{"compound": "B27 SiTi", "method": "GGA-PBE", "V/N [Å^3/atom]": 14.9}